Calculated properties

Hf₃Ba₄O₁₀ (I4/mmm, no. 139), electrons as charge carriers | HSE06 + SOC | peak τ-scaled power factor σS²/τ at 300 K 10 ×10¹⁰ W/(m K² s) | peak τ-scaled power factor σS²/τ at 600 K 25 ×10¹⁰ W/(m K² s) | peak τ-scaled power factor σS²/τ at 900 K 42 ×10¹⁰ W/(m K² s)
SiAsTe3 (R-3), electrons | HSE06 + SOC | peak τ-scaled power factor σS²/τ at 300 K 12 ×10¹⁰ W/(m K² s) | peak τ-scaled power factor σS²/τ at 600 K 32 ×10¹⁰ W/(m K² s) | peak τ-scaled power factor σS²/τ at 900 K 47 ×10¹⁰ W/(m K² s)
Cd₂MgS₃ (Cmc2₁, no. 36), electrons as charge carriers | r²SCAN + SOC | peak τ-scaled power factor σS²/τ at 300 K 1.9 ×10¹⁰ W/(m K² s) | peak τ-scaled power factor σS²/τ at 600 K 5.2 ×10¹⁰ W/(m K² s) | peak τ-scaled power factor σS²/τ at 900 K 9.4 ×10¹⁰ W/(m K² s)
UCs₂O₄ (I4/mmm, no. 139), holes | HSE06 + SOC | max. power factor/τ (Seebeck magnitude ≥ 100 μV/K, T = 300 K) 7.9 ×10¹⁰ W/(m K² s)
ordered Sc₀.₂₅Al₀.₇₅N (Cm, no. 8), electrons as charge carriers | HSE06 + SOC | peak τ-scaled power factor σS²/τ at 300 K 12 ×10¹⁰ W/(m K² s) | peak τ-scaled power factor σS²/τ at 600 K 34 ×10¹⁰ W/(m K² s) | peak τ-scaled power factor σS²/τ at 900 K 53 ×10¹⁰ W/(m K² s)
NbInBa₄O₈ (Cmmm, no. 65), holes | r²SCAN + SOC | peak τ-scaled power factor σS²/τ at 300 K 16 ×10¹⁰ W/(m K² s) | peak τ-scaled power factor σS²/τ at 600 K 28 ×10¹⁰ W/(m K² s) | peak τ-scaled power factor σS²/τ at 900 K 32 ×10¹⁰ W/(m K² s)
ordered W₀.₅Mo₀.₅Se₂ (P6̄m2, no. 187), holes | r²SCAN + SOC (remark: The undoped crystal's own electrons and holes change the coefficient by 10 μV/K or more up to 10¹⁸ per cm³ at 900 K, and the second set's often at heavier doping and lower temperature too. Those values hang on the gap, and on giving electrons and holes the same relaxation time. r2SCAN usually makes a gap too narrow. HSE06 gives these bands a gap of 1.27 eV) | peak τ-scaled power factor σS²/τ at 300 K 7.5 ×10¹⁰ W/(m K² s) | peak τ-scaled power factor σS²/τ at 600 K 16 ×10¹⁰ W/(m K² s) | peak τ-scaled power factor σS²/τ at 900 K 25 ×10¹⁰ W/(m K² s)
CdS (R3m), electrons | HSE06 + SOC | peak τ-scaled power factor σS²/τ at 300 K 1.7 ×10¹⁰ W/(m K² s) | peak τ-scaled power factor σS²/τ at 600 K 4.6 ×10¹⁰ W/(m K² s) | peak τ-scaled power factor σS²/τ at 900 K 8.3 ×10¹⁰ W/(m K² s)
Cs₄Sb₂O₅ (Cm, no. 8), holes | r²SCAN + SOC | peak τ-scaled power factor σS²/τ at 300 K 8.8 ×10¹⁰ W/(m K² s) | peak τ-scaled power factor σS²/τ at 600 K 9.6 ×10¹⁰ W/(m K² s) | peak τ-scaled power factor σS²/τ at 900 K 8.2 ×10¹⁰ W/(m K² s)
Bi₂WO₁₀Te₂ (C2/c, no. 15), electrons as charge carriers | HSE06 + SOC | peak τ-scaled power factor σS²/τ at 300 K 8.6 ×10¹⁰ W/(m K² s) | peak τ-scaled power factor σS²/τ at 600 K 12 ×10¹⁰ W/(m K² s) | peak τ-scaled power factor σS²/τ at 900 K 13 ×10¹⁰ W/(m K² s)
ordered In₀.₇₅Al₀.₂₅Sb (P4̄3m, no. 215), holes | HSE06 + SOC | peak τ-scaled power factor σS²/τ at 300 K 4.8 ×10¹⁰ W/(m K² s) | peak τ-scaled power factor σS²/τ at 600 K 15 ×10¹⁰ W/(m K² s) | peak τ-scaled power factor σS²/τ at 900 K 33 ×10¹⁰ W/(m K² s)
CaMg2N2 (P-3m1), electrons | HSE06 + SOC | max. power factor/τ (Seebeck magnitude ≥ 100 μV/K, T = 300 K) 2.0 ×10¹⁰ W/(m K² s) | max. power factor/τ (Seebeck magnitude ≥ 100 μV/K, T = 600 K) 29 ×10¹⁰ W/(m K² s)